Q: What does rev-vdW-DF2 give for Cd$_{4}$SSe$_{3}$ (Pmm2) (at 2 GPa) (remark: doubtful)?
A: The DOS near E$_{F}$ (about ±0.2 eV) is 0.158 states/eV per atom.

Q: What does rev-vdW-DF2 give for Ge$_{4}$SSe$_{3}$ (Pm) ((001) plane strained biaxially by +1%)?
A: The cell parameter a is 4.416 Å, the lattice constant b is 3.880 Å, the c is 10.88 Å, the ρ$_{calc}$ is 4.981 g/cm3, the mean nearest-neighbour distance is 2.540 Å and the shortest S–neighbor distance in the first coordination shell is 2.430 Å.